Calculated properties

According to DFT-r2SCAN, the (0001) facet of Au$_6$GeBi$_2$ (P$\bar{3}$m1) (film 5.8 angstroms in thickness) has a WF of 4.79 eV.